Q: What does DFT (PBE) give for Co₄SrB in Pnma?
A: The magnetic moment is 0.7 μB per atom.

Task: estimate the DFT (r2SCAN) result for FeLa₂LiO₆ in R3̄.
Answer: magnetic moment 0.3 μB per atom

Q: What does rSCAN give for Ga₂Mn₆CN in P4/mmm (uniaxial strain ε = -0.75% along [001])?
A: The magnetic moment is 1.7 μB per atom.

Q: What does DFT (PBE) give for BaNi2PAs in P4mm (+1.6% uniaxial strain along [110], other dimensions held)?
A: The magnetic moment is 0.1 μB per atom.

Q: What does PBE+rVV10L give for Cr₃TiO₆ in R3?
A: The magnetic moment is 0.2 μB per atom.

Q: What does AM05 give for wurtzite MnN?
A: The magnetic moment is 0.6 μB per atom.

Task: estimate the PBE0 result for alpha-HFeO₂.
Answer: magnetic moment 0.0 μB per atom

Task: estimate the LDA (VWN) result for ThFe2 in Fd-3m.
Answer: magnetic moment 1.1 μB per atom